Calculated properties

| Formula | System | Theory | Remark | Segregation energy from an interstitial site in bulk NiSi (negative if bound) [eV] |
|---|---|---|---|---|
| F_i at the (011) twin boundary in MnP-type NiSi | most favorable interstitial site, 1 solute per 0.66 nm² of boundary | r2SCAN meta-GGA | not checked against measurements | -0.55 |